DFT results

Q: What does r²SCAN give for Pt1 Rh1 Ru1 (space group Pmmn)?
A: The bare intraband plasma frequency ħω_p is 6.37 eV, the smallest principal Drude plasma energy ħω_p is 5.66 eV, the plasmonic quality factor −ε_1/ε_2 at 633 nm is 0.90, the solar absorptance at zero transmittance is 19 %, the VLT (10 nm film) is 9 % and the energy width ΔE of the hyperbolic window is 0.00 eV.

Q: What does r²SCAN+rVV10 shifted to the HSE06 gap give for Cs3RbOCl2 (space group Immm)?
A: The refractive index along the a axis at 589 nm is 1.62, the refractive index n along [010] at λ = 589 nm is 1.63 and the refractive index n_c at 589 nm is 1.73.